At the PBEsol level, Zn substituting for Co in Co8PdS8 (I4/mmm) (1 in 16) shows a substitution energy of 1.39 eV. At the r2SCAN level, substitutional indium on the palladium site in B1 Cu1 Pd3 Sr1 (P6/mmm, hexagonal) (1/18 substitution) shows a substitution energy of 1.36 eV. At the HSE06 level, substitutional bismuth on the cadmium site in Cd1 Ge2 O5 (P-1, triclinic) (1/4 substitution) (remark: doubtful: it includes the strain energy of another functional's geometry) shows a substitution energy of 2.40 eV. According to MS-PBEl, substitutional gallium on the zinc site in Hg1 Mg2 Te4 Zn1 (P-4m2, tetragonal) (1/4 substitution) (remark: doubtful: it includes the strain energy of another functional's geometry) has a substitution energy of 0.70 eV. According to PBEsol, substitutional lanthanum on the strontium site in Ba1 O4 Sn1 Sr1 (Cmcm, orthorhombic) (1/6 substitution) has a substitution energy of -0.08 eV. At the r2SCAN level, substitutional rhodium on the aluminum site in chalcopyrite AgAlTe2 (1/8 substitution) shows a substitution energy of 2.27 eV. According to r2SCAN+rVV10, substitutional sulfur on the oxygen site (next to 1 Fe) in Fe1 K2 Na1 O3 (Cmme, orthorhombic) (1/12 substitution) has a substitution energy of 1.23 eV. At the LDA level, Nb substituting for As in Ge2As2Te5 (P-3m1) (1 in 8) shows a substitution energy of 0.00 eV. At the r2SCAN+D3(BJ)-ATM level, substitutional chlorine on the sulfur site (site 2 of 6) in As3 S6 Sc1 (P2_1/m, monoclinic) (1/24 substitution) (remark: doubtful: it includes the strain energy of another functional's geometry) shows a substitution energy of 0.18 eV. According to PBEsol, substitutional lead on the tin site (next to 4 S and 2 Se) in S3 Se1 Sn1 Zr1 (C2/m, monoclinic) (1/4 substitution) has a substitution energy of 1.03 eV. At the MACE-MPA-0+D3(BJ) (machine-learned potential) level, Te substituting for Br (site 4 of 5) in Y6NiBr10 (P-1) (1 in 20) shows a substitution energy of 1.76 eV. According to BEEF-vdW, substitutional zinc on the vanadium site in C15 TaV2 (Fd-3m, cubic) (1/16 substitution) (remark: doubtful: it includes the strain energy of another functional's geometry) has a substitution energy of 0.13 eV. According to PBEsol, Al substituting for Si in Ba3Ga3Si2NbO14 (P321) (1 in 4) has a substitution energy of 2.99 eV. According to TM, N substituting for O (site 1 of 4) in Ba2Ta5O9 (P4/mmm) (1 in 18) (remark: doubtful: it includes the strain energy of another functional's geometry) has a substitution energy of 1.65 eV. At the PET-OMat-S (machine-learned potential) level, substitutional gold on the tantalum site in M-type LuTaO4 (C2/c, monoclinic) (1/4 substitution) shows a substitution energy of 11.79 eV. According to HSE06, Al substituting for Ga in In3Ga2N5 (I-4m2) (1 in 10) has a substitution energy of -1.76 eV. At the optB88-vdW level, substitutional germanium on the boron site in B1 C1 Na1 (P6_3/mmc, hexagonal) (1/18 substitution) (remark: doubtful: it includes the strain energy of another functional's geometry) shows a substitution energy of 3.56 eV. At the PET-OMAD-S (machine-learned potential) level, substitutional tellurium on the selenium site in Ag1 In1 Se2 (R-3m, rhombohedral) (1/26 substitution) shows a substitution energy of 0.40 eV. At the r2SCAN+SOC level, substitutional zirconium on the yttrium site (18-fold site) in Cu5 Pd5 Y2 (Pmmm, orthorhombic) (1/4 substitution) (remark: doubtful: it includes the strain energy of another functional's geometry) shows a substitution energy of 1.37 eV. At the r2SCAN+D3(BJ) level, substitutional bromine on the selenium site (site 4 of 4) in S2 Se4 Zr3 (P3m1, trigonal) (1/16 substitution) shows a substitution energy of -0.23 eV. At the r2SCAN+rVV10 level, Br substituting for Cl in ZrCl2I2 (P2/c) (1 in 12) (remark: doubtful: it includes the strain energy of another functional's geometry) shows a substitution energy of 0.43 eV. At the r2SCAN level, substitutional cadmium on the copper site (site 1 of 3) in Ag5 Cu3 (P4mm, tetragonal) (1/12 substitution) shows a substitution energy of -0.13 eV. According to SevenNet-l3i5+D3(BJ) (machine-learned potential), substitutional scandium on the barium site in Ba2 Mg1 O6 Te1 (Fm-3m, cubic) (1/8 substitution) has a substitution energy of 0.88 eV. According to HSE06, substitutional tin on the indium site in Au2 Hf2 In1 (P4_2/mnm, tetragonal) (1/8 substitution) (remark: doubtful: it includes the strain energy of another functional's geometry) has a substitution energy of 0.32 eV. At the HSE06 level, Hg substituting for Al in beta1-Cu3Al (Fm-3m) (1 in 8) (remark: doubtful: it includes the strain energy of another functional's geometry) shows a substitution energy of 1.11 eV. According to r2SCAN+D3(BJ), substitutional selenium on the tellurium site in Ca2 Cl2 Te1 (P-3m1, trigonal) (1/6 substitution) (remark: doubtful: it relaxed to a cell whose proportions differ from the given one's by over 8%) has a substitution energy of -0.64 eV. According to r2SCAN, substitutional tin on the germanium site in As1 Ge1 P1 Zn1 (I2_12_12_1, orthorhombic) (1/8 substitution) has a substitution energy of 0.09 eV. According to r2SCAN, substitutional silicon on the gallium site (site 1 of 2) in Al3 Ga4 P7 (Imm2, orthorhombic) (1/8 substitution) has a substitution energy of 1.63 eV. At the r2SCAN level, substitutional silver on the palladium site in P1 Pd1 Sr1 (P2_13, cubic) (1/8 substitution) shows a substitution energy of 1.26 eV. At the HSE06 level, Al substituting for Ga (site 4 of 4) in HgGa4Sb4Se (R3m) (1 in 16) (remark: doubtful: it includes the strain energy of another functional's geometry) shows a substitution energy of -0.05 eV. At the LDA level, substitutional phosphorus on the sulfur site in Hf1 S1 Se1 (P-1, triclinic) (1/12 substitution) (remark: doubtful: it includes the strain energy of another functional's geometry) shows a substitution energy of 2.43 eV. At the vdW-DF2 level, substitutional gold on the copper site (next to 6 Cu and 6 Ir) in Cu4 Ir3 Pt1 (C2/m, monoclinic) (1/16 substitution) (remark: doubtful: it includes the strain energy of another functional's geometry) shows a substitution energy of 0.39 eV.